First-principles data

hybrid DFT (HSE06) predicts that an As vacancy near the pseudomorphic In0.5Ga0.5P/GaAs(001) interface (depth 7.7 Å in GaAs from interface 1, 4 Ga nearest neighbours) (remark: one site in one model; this method missed its lab check) has a (+1/-1) charge transition level above the VBM of GaAs of 0.68 eV, a conduction band minimum of GaAs minus the (+1/-1) charge transition level of 0.56 eV, a (+1/-1) charge transition level above the VBM of In0.5Ga0.5P of 1.04 eV and a conduction band minimum of In0.5Ga0.5P minus the (+1/-1) charge transition level of 0.72 eV.
hybrid DFT (HSE06) predicts that a Si vacancy near the interface of SiO2 on the polar faces of 4H-SiC (model 4) (site bound to 4 C in 4H-SiC, 6.4 Å from interface 2, where its (000-1) carbon face meets SiO2) (remark: one site in one model; the defect moves or rebonds away from this site; a broken-symmetry spin state; this method missed its lab check; includes rebonding) has an E_vert(0 → -1) − EV in 4H-SiC of 3.01 eV, a relaxation energy after the vertical transition from charge 0 to -1 of 0.86 eV, an E_vert(-1 → 0) − EV in 4H-SiC of 1.08 eV, a relaxation energy after the vertical transition from charge -1 to 0 of 1.07 eV and a ΔQ (0/-1) of 9.7 amu^½ Å.
DD-PBE0 on HSE06 geometries gives Te_P-O_P in zinc-blende gallium(III) phosphide (F-43m, cubic) (charge +1, spin 1/2, about C1 symmetry, nucleus: Ga with 4 P at 2.36 Å, 3.87 Å from the atom with the most spin, the higher in isotropic coupling's size of 2 such) (remark: this charge is never the stable one) a spin density integrated over the atom's Voronoi cell of 0.021 electrons.
DFT (r2SCAN) gives the recoil ejection of AlCl2 from the surface of α-Al2O3 (0001) surface after substituting 2 Cl for O at 5.1 per square nanometre, starting from the bare surface (1.37 nm² cell, 0 K, initial velocity along the outward normal given to the whole AlCl2 unit, which is anchored by 2 Al-Cl bonds and whose Al sits 1.59 Å below the top atom) (remark: on a coarse k-mesh that may miss the band edges) a calculated electronic band gap of the surface slab before the recoil impulse of 4.03 eV.
PBEsol ΔSCF on HSE06 geometries predicts that an O atom (bonded to 1 Ge at 1.84 Å and 2 Al at 1.85 to 1.92 Å; 1.8 Å from the defect's centre; 1.5 Å into the amorphous Al2O3 from the interface) at a Ge dangling bond (backed by three Ge) (charge +1; 0.3 Å into the Ge from the interface) in a stack of Al2O3-on-germanium system with (001) substrate orientation (remark: atoms' shifts narrowly missed their lab check; one small model of the interface; includes a wider rearrangement of the stack; a final state kept from drawing electrons into an empty level) has an O 1s XPS peak shift toward higher binding energy from the average position inside the amorphous Al2O3 before the defect is introduced of 0.02 eV, an O 1s initial-state shift with respect to the average binding energy in the interior of the amorphous Al2O3 without the defect of 1.11 eV and a final-state relaxation component of the oxygen 1s photoemission shift from the average line inside the amorphous Al2O3 before the defect is introduced of -1.09 eV.
hybrid DFT (HSE06) predicts that Ru_i in Al4Sb3As (P-43m, cubic) (alloy with an ordered atomic arrangement) (remark: a lower state may be missing; this method missed its lab check) has a lowest charge state that is stable of 0.00 e.
r²SCAN+rVV10 gives the reaction O-H* + Ta(NtBu)(NEt2)3 → O-Ta(NtBu)(NEt2)2* + HNEt2 (first ligand exchange) on amorphous HfO2 with 6.7 OH per nm² (1.19 nm² cell) (remark: one patch of a glass that a learned potential made; other bonds change too) a new Ta-O bond length in the product of 1.89 Å.
binary-encounter-Bethe (BEB) theory on G0W0 levels//ωB97X-D3(BJ) predicts that gaseous Ge(O)H (name: hydridooxogermanium) (remark: this method missed its lab check) has a peak value of the total electron ionisation cross-section Q_ion of 5.63 Å².
DFT (r2SCAN) gives rock-salt GaN co-doped with 25 at.% Mg and 25 at.% Sn (cation basis) (fully relaxed, single Ga24Mg12Sn12N48 SQS) (remark: the same calculation in r2SCAN+rVV10 missed its lab check) a ΔE vs. wurtzite (B4) of 445.4 meV per formula unit.
r²SCAN on HSE06 geometries predicts that K_Ga in β-gallia (charge -1, spin 1/2, on the Ga site with 6 O at a mean 2.00 Å, about C1 symmetry, nucleus: Ga with 4 O at 1.81 to 1.91 Å, 1.91 Å from the atom with the most spin) (remark: this charge is never the stable one) has an e²qQ/h for ⁶⁹Ga of 25.4 MHz and a spin density integrated over the atom's Voronoi cell of -0.005 electrons.
HSE06 ΔSCF on r²SCAN geometries gives a Zn atom (neighbours O at 1.89, 2.00 and 2.00 Å; H at 1.66 Å; nearest metal Zn at 2.79 Å; 1.66 Å from the defect) at two interstitial H from a split H2 (charge 0; as one H on metal and a hydroxyl; the metals nearest to either H are Zn at 1.7 Å, Zn at 1.7 Å, Zn at 2.3 Å, Ga at 2.4 Å and Ga at 2.6 Å) in amorphous InGaZnO4 of low density (5.53 g/cm³) (remark: not checked against measurements; a learned potential made the glass) a Zn 2p core-level shift (CLS) from the mean Zn binding energy in the pristine film of -0.09 eV.
DFT (r2SCAN) predicts that an excess Li atom in non-crystalline Ta4N (largest-void insertion with ionic relaxation, mean of the per-site values) (remark: this method missed its lab check; a learned potential made the glass; other atoms move most in some hops; single hops understate the barrier to diffusion) has a min Em (single hop) of 1.91 eV and an insertion energy at the transition state of the easiest hop, with respect to bulk Li of 2.25 eV.
harmonic transition-state theory on optB88-vdW//rev-vdW-DF2 gives the reaction Al(N(CH3)2)(Cp)* → Al(N(CH3)2)* + (Cp)* on Al/Cu-terminated η2-CuAl(001) (axes b < c < a) (remark: the same calculation in rev-vdW-DF2 missed its lab check on barriers) a decadic logarithm of the forward rate coefficient in s⁻¹ at 200 °C of 6.7, a decadic logarithm of the forward rate coefficient in s⁻¹ at 300 °C of 7.7, a decadic logarithm of the forward rate coefficient in s⁻¹ at 400 °C of 8.4 and a log10 kb (s⁻¹ per site, unit coverages) at 300 °C of 6.5.
DFT (r2SCAN) gives ruthenium metal (Ru) (Fm-3m, cubic) (fully relaxed (001)[100] shear deformation) (remark: past the first instability in r2SCAN) an E_strain at shear strain γ = 22.8% of 458.7 meV per atom, an E_strain at shear strain γ = 23.6% of 485.2 meV per atom and an E_strain at shear strain γ = 24.5% of 510.2 meV per atom.
HSE06 on r²SCAN geometries predicts that SiGe (F-43m) with Se on 6.25% of the Si sites (1.5×10²¹ cm⁻³) (ordered alloy, periodic array of neutral dopants, at the undoped r2SCAN lattice, site symmetry -43m, no spin-orbit coupling) (remark: not checked against measurements; its carriers are neither clearly free nor bound; the conduction band edge is ill-defined) has a dopant-induced shift of the lowest CBM sublevel of -0.459 eV, a lowest-sublevel spectral weight of the split conduction band minimum (CBM) of 50 %, a shift of the second-lowest split CBM level upon doping of 0.152 eV and a spectral weight of the second-lowest sublevel of the split CBM of 45 %.
HSE06 ΔSCF on r²SCAN geometries gives an O atom (of a hydroxyl; neighbours Ga at 1.96 Å (which has 5 O), In at 2.18 Å (6 O), In at 2.60 Å (4 O); H at 0.979 Å; 0.98 Å from the defect) at interstitial H (charge -1; as a hydroxyl; nearest metals Ga at 2.5 Å, In at 2.7 Å, Ga at 3.1 Å, In at 3.2 Å and Ga at 3.2 Å) in amorphous In-Ga mixed oxide with a molar In-to-Ga ratio of 1:2 (remark: a learned potential made the glass; the structure isn't a minimum in HSE06; metals trap two of the electrons, and in HSE06 such forms are almost never as stable as charge +1; includes a lasting rearrangement of the glass; without the cell's charged background, about 0.2 eV higher per unit of positive charge) an O 1s core-level shift (CLS) from the mean O binding energy in the pristine film of 0.72 eV.
hybrid DFT (HSE06) gives Pd_Si in beta-silicon nitride (P63/m, hexagonal) (charge 0, spin 1, about C1 symmetry, nucleus: N with 2 Si at 1.69 Å and 1 Pd at 1.95 Å, 1.95 Å from the atom with the most spin) (remark: the ground state is unsure; the sign means little, as η is near 1) a ¹⁴N quadrupole coupling constant e²qQ/h of -2.15 MHz and an asymmetry of the EFG tensor of 0.97.
DFT (r2SCAN) predicts that a Zn atom (bonded to 4 O; 3.10 Å from the defect) at an O vacancy holding one H (charge -1; as H on metal; the missing O was bonded to 1 In and 2 Zn; nearest metals Zn at 1.9 Å, Zn at 2.0 Å, In at 2.4 Å, In at 2.7 Å and Zn at 2.8 Å) in amorphous phase of In-Ga-Zn-O with 5:1:6 cation stoichiometry (remark: such values missed their lab check; a learned potential made the glass; metals trap two of the electrons, and in HSE06 such forms are almost never as stable as charge +1) has a ⁶⁷Zn NQCC (C_Q) of 31.7 MHz and an asymmetry ηQ of the quadrupole coupling tensor of 0.57.
HSE06-D3(BJ)//r²SCAN+rVV10 predicts that the reaction Al(C2H5)2* + F* + Zn(C2H5)2(g) → Al(C2H5)3* + ZnF(C2H5)(g) at a top Al atom (originally bonded to 6 F) on alpha-AlF3 (01-12), 6-fold coordinated site (lateral cell area of 1.92 nm²) (remark: not checked against measurements; a state may be metastable) has a ΔE_uptake of the ligand of 1.87 eV.
RPBE//rev-vdW-DF2 predicts that H2* on Al/Ir-terminated IrAl(110) precovered with 11.7 H*/nm² (simulation cell of 1.02 nm² in the surface plane) (remark: the same calculation in rev-vdW-DF2 missed its lab check on clean surfaces) has an E_ads (negative if bound) of 0.01 eV.
DFT-PBEsol predicts that polar orthorhombic (Pca21) ZrO2 with Al on 6.25% of the cation sites and Ta on 6.25% of the cation sites (in-plane lattice fixed to the polar phase's (001) plane at 0% biaxial strain, most stable orientation of this phase, one Zr28Al2Ta2O64 special quasirandom structure) (remark: not checked against measurements) has a relative energy (polar Pca2_1 film = 0) of 0.0 meV per formula unit.
DFT (r2SCAN) predicts that Co diffusion by exchange with a vacancy in ruthenium monosilicide (RuSi) (Pm-3m, cubic) (at a Si lattice site with a paired Si vacancy, rich limits bounded by the pure elements or by spontaneously forming vacancies, no competing compounds included) (remark: this method missed its lab check; a structure wasn't relaxed in its final electronic state; may not be converged with the cell's size; diffusion in real samples may be far faster) has a Q with thermal equilibrium vacancies (Ru-rich limit) of 3.07 eV and a Q with thermal equilibrium vacancies (Si-rich limit) of 3.34 eV.
HSE06 on r²SCAN geometries gives an O atom (bonded to 1 In and 2 Ga; 2.64 Å from the defect) at an O vacancy with one H 2.4 Å away (charge -1; as H on metal; the missing O was bonded to 1 In, 1 Ga and 2 Zn; the metals nearest to the vacant site are In at 1.7 Å, In at 1.9 Å, Ga at 2.5 Å, In at 2.5 Å and In at 3.4 Å) in amorphous phase of In-Ga-Zn-O with 3:2:1 cation stoichiometry (remark: such values missed their lab check; a learned potential made the glass; it may ionize in a larger cell; metals trap two of the electrons, and in HSE06 such forms are almost never as stable as charge +1) a ¹⁷O QCC (C_Q) of -6.17 MHz.
r²SCAN ΔSCF on HSE06 geometries gives a Ga atom (bonded to 1 H at 1.66 Å, 3 N at 1.97 to 2.04 Å and 1 O at 2.01 Å; bonded to the added H; 0.8 Å into the Al0.25Ga0.75N from the interface at the Ga face (0001) of Al0.25Ga0.75N) at interstitial H (charge -1; 0.3 Å into the amorphous Al2O3 from the interface at the Ga face (0001) of Al0.25Ga0.75N) in a stack of Al2O3 on Al0.25Ga0.75N(0001) (remark: atoms' shifts narrowly missed their lab check; one small model of the interface; the glass has partly ordered) an EB(Ga 2p, with defect) − EB(Ga 2p, same atom without defect) of -0.81 eV.
DFT (r2SCAN) predicts that Li_i-B_Ga in wurtzite gallium(III) nitride (P63mc, hexagonal) (charge +1, atom: B with 4 N at 1.58 to 1.78 Å and 1 Li at 2.11 Å, part of the defect) has a B Bader charge q (ground state) of 2.13 e.
r²SCAN molecular dynamics gives the recoil ejection of SiF from the surface of amorphous SiO2 with fluorine, reconstructed (one trajectory at 0 K in a 1.45 nm² cell, SiF recoiling as a unit along the outward normal with 23.14 eV, with 3 Si-O bonds to the surface and Si 1.22 Å under the highest atom, departing fragment: kicked atoms with clinging ligands, less any broken away) (remark: a learned potential made the glass) a greatest force pulling the departing fragment back of 10.74 eV/Å and a vertical rise of the escaping fragment at the force maximum of 1.09 Å.
r²SCAN+rVV10 gives the reaction GaCl3(g) → GaCl2* + Cl* (dissociative adsorption) at the two atoms of one dimer (bare As and bare As) on clean InAs(001)-(2×4)β2 (dimer in the top layer, surface cell of 2.96 nm²) a R(Ga-As) in the transition-state geometry, new bond of 2.37 Å, a R(Cl-As) in the transition-state geometry, new bond of 2.31 Å, a TS bond length of the Ga–Cl bond that is cleaved of 3.33 Å and a lower limit of the transition-state imaginary frequency of 21 cm-1.
r²SCAN + a Boltzmann size-effect model gives YCoSi2 (Cmcm) (averaged over orientations, single crystal with fully diffuse surfaces) (remark: not checked against measurements; its bulk resistivity comes from a calculation that missed its lab check) a square-wire resistivity at 295 K and 5 nm linewidth of 74.8 μΩ·cm, a square-wire resistivity at 295 K and 10 nm linewidth of 55.0 μΩ·cm, a square-wire resistivity at 295 K and 20 nm linewidth of 45.3 μΩ·cm and a square-wire resistivity at 295 K and 50 nm linewidth of 40.0 μΩ·cm.
harmonic transition-state theory on r²SCAN+rVV10//rev-vdW-DF2 gives the reaction Al(CH3)3* + WO2Cl2* → Al(CH3)3Cl* + WO2Cl* on W(110) (remark: the same calculation in rev-vdW-DF2 missed its lab check on barriers; a bond is so stretched that an adsorbate may be little more than its pieces; close to its periodic image, so may depend on the cell's size; only an estimate, as no saddle converged; further bonds break past the saddle) a log10 kb (s⁻¹ per site, unit coverages) at 300 °C of -10.3.
binary-encounter-Bethe (BEB) theory on G0W0 levels//ωB97X-D3(BJ) gives gaseous MoBr2 (name: molybdenum dibromide) (remark: not checked against measurements) a peak value of the total electron ionisation cross-section Q_ion of 14.6 Å² and an electron energy E_max at peak ionization cross section of 61 eV.
transition-state theory on RPBE//r²SCAN+rVV10 predicts that the reaction SiH2I2(g) → SiH2I* + I* (dissociative adsorption) at neighbouring atoms of two dimers in one row (bare Si and bare Si) on otherwise H-covered Si(001)-2×1 (2.36 nm² cell) (remark: r2SCAN+rVV10 missed its lab check on barriers; a barrierless path may exist) has a lg(r/s⁻¹) per free surface site, gas → TS, 1 Torr, 400 °C of -1.7, a lg(r/s⁻¹) per free surface site, gas → TS, 1 Torr, 600 °C of -1.1, a lg(r/s⁻¹) per free surface site, gas → TS, 1 Torr, 800 °C of -0.7 and a lg(r/s⁻¹) per free surface site, gas → TS, 1 Torr, 1000 °C of -0.4.
DFT (r2SCAN) gives V_In-Mg_In in cubic indium sesquioxide (on In bonded to 6 O at 2.18 Å on average and In bonded to 6 O at 2.19 Å on average, magnetization 2 μB per cell at charge 0 and 1 μB per cell at charge -1) a ΔQ (0/-1) of 4.33 amu^½ Å and a max. atomic displacement, 0/-1 of 0.57 Å.